Calculated properties

With r2SCAN, we obtain for Sc3RhPt3 (space group R-3, no. 148) a lattice constant a of 12.23 Å and a lattice constant c of 5.557 Å.

Calculations on the CdSn4Se5(1 0 0) surface (space group I4/m, no. 87) (t_film = 4.7 Å) with PBEsol yield a calculated band gap of 0.00 eV.

With PBEsol, we obtain for the La2Rh2In3(1 0 0) surface (space group C2/m, no. 12) (t_film = 4.7 Å) a calculated band gap of 0.00 eV.

Calculations on the BaCu2Si(1 0 0) surface (space group Pmmn, no. 59) (t_film = 6.2 Å) with PBEsol yield a work function of 3.31 eV.

Calculations on Rb2Na2Cu2SbP (space group Pm, no. 6) with HSE06 yield a hole mass (harmonic mean over directions) of 0.412 m_e.

Calculations on a neutral Rh vacancy in MgMoRh2 (space group P4/mmm, no. 123) (32-atom supercell, referenced to the pure elements) with vdW-DF2 (remark: doubtful: it includes the strain energy of another functional's geometry) yield a defect formation energy of 1.77 eV.

In the lab, Ta2C (α, hexagonal, P-3m1) shows a formation enthalpy of -197.6 kJ/mol, or -0.6827 eV/atom (298 K). With vdW-DF3-opt1, we obtain for tantalum hemicarbide (space group Pnma, no. 62) an energy of formation of -0.66 eV/atom.

With LDA, we obtain for the Sc5In2Al(1 0 0) surface (space group I4/mmm, no. 139) (t_film = 11.1 Å) a density of states within about 0.2 eV of the Fermi level of 1.451 states/eV per atom.

With PBEsol, we obtain for the niobium tetratelluride(1 0 0) surface (space group P4/mcc, no. 124) (t_film = 19.5 Å) a work function of 4.73 eV.

Calculations on H6Cd2SeSBr6 (space group P1, no. 1) with DD-r2SCANH yield a calculated band gap of 4.80 eV.

Calculations on Ir3Co5Ni2 (space group P3m1, no. 156) with rMS-RPBEl (remark: doubtful: it includes the strain energy of another functional's geometry) yield an energy of formation of 0.07 eV/atom.

With MACE-MPA-0 (machine-learned potential), we obtain for CaRu4Ge6 (space group I-42m, no. 121) (remark: without LO-TO splitting) a top optical phonon of 278 cm-1.

With HSE06, we obtain for Pb substituting for Ga in ordered LaGa0.5Al2.5 (space group Amm2, no. 38) (1-in-4 replacement) a density of states within about 0.4 eV of the Fermi level of 0.258 states/eV per atom.

With PET-OMAD-S (machine-learned potential), we obtain for Ga substituting for Sn in Rh3BSn (space group I4/mcm) (1 in 6) a substitution energy of 0.08 eV.

Calculations on the CaY2Te3(0 1 0) surface (space group Immm, no. 71) (t_film = 6.1 Å) with mBEEF yield a density of states within about 0.2 eV of the Fermi level of 0.745 states/eV per atom.

Calculations on Nb2V3Ru (space group Cmmm, no. 65) with LAK yield a density of states within about 0.4 eV of the Fermi level of 0.939 states/eV per atom.

With r2SCAN, we obtain for AgCd2AlTe4 (space group I-42m, no. 121) a mean electron mass of 0.12 m_e.

With PBEsol, we obtain for the (110) surface of Ni3InAl2 (space group P4/mmm) (8.3 Å film) a surface energy of 1.51 J/m2.

Calculations on a neutral Ca-on-Sr antisite defect in SrCaSi (space group F-43m, no. 216) (24-atom supercell, referenced to the pure elements) with LDA (remark: doubtful: it includes the strain energy of another functional's geometry) yield a defect formation energy of 0.00 eV.

With GAM, we obtain for a sheet of CoTeI (space group Pmmn) (2 layers) a density of states within about 0.2 eV of the Fermi level of 0.535 states/eV per atom.

Calculations on a (110) film of ordered AlP0.5As0.5 (around 8 Å in thickness) with PBEsol yield a lattice constant a of 6.820 Å, a lattice constant b of 6.820 Å, a mean distance to the nearest neighbour of 2.364 Å and a height between the outermost atoms of 6.413 Å.

With HSEsol, we obtain for the Pd2B(0 1 0) surface (space group Pnnm, no. 58) (t_film = 12.7 Å) (remark: doubtful: it includes the strain energy of another functional's geometry) a surface energy of 1.82 J/m2.

Calculations on In2AlGa3As4Sb2 (space group P1) with r2SCAN+rVV10 yield an energy of formation of -0.34 eV/atom.

Calculations on S substituting for O (site 7 of 9) in Y2Sc4O9 (space group Cm, no. 8) (11.1% S substitution) with r2SCAN yield a lattice constant a of 14.43 Å, a lattice constant b of 3.358 Å, a lattice constant c of 8.456 Å, a mean distance from the doped site to its 4 nearest neighbours of 2.590 Å and a change in volume per atom of 10.98 %.

With r2SCAN+SOC, we obtain for Te substituting for P in TiPt5P (space group P4/mmm, no. 123) (1-in-4 replacement) a density of states within about 0.4 eV of the Fermi level of 0.633 states/eV per atom.

Calculations on a neutral Sb-on-In antisite defect (4-fold site) in AgIn4SbSe8 (space group R3m, no. 160) (28-atom supercell, referenced to the pure elements) with PBEsol yield a defect formation energy of 1.11 eV.

Calculations on the LiAuS2(1 0 0) surface (space group C2/m, no. 12) (t_film = 6.7 Å) with HSE06 yield a mean distance to the nearest neighbour of 2.378 Å and a distance between the film's outermost nuclei of 5.113 Å.

Calculations on Sn substituting for Ga in Mg2Cu3Ga (space group P6_3/mmc, no. 194) (25% Sn substitution) with MS0 (remark: doubtful) yield a density of states within about 0.4 eV of the Fermi level of 0.275 states/eV per atom.

With HSE06, we obtain for HfTi3C2As2 (space group P3m1, no. 156) a calculated band gap of 0.00 eV.

Calculations on the ordered CdS0.5Se0.5(1 1 0) surface (space group I4_1/amd, no. 141) (t_film = 3.9 Å) with r2SCAN yield a surface energy of 0.46 J/m2.

Calculations on a (101) film of TaAu (about 12 Å thick ({111} on the underlying cubic axes), with V for the outermost Ta) with r2SCAN yield a density of states within about 0.2 eV of the Fermi level of 0.630 states/eV per atom, a spin polarisation near the Fermi level of 11.84 % and a largest spin moment on one atom of 2.844 μB.

With r2SCAN, we obtain for the (001) surface of HT-TiPtGe (space group Pnma) (7.5 Å film) a density of states within about 0.2 eV of the Fermi level of 0.749 states/eV per atom.